When B2PN in P-4m2, no. 115 is calculated with PET-OMAD-S (machine-learned potential), the bulk modulus B_0 is 224 GPa.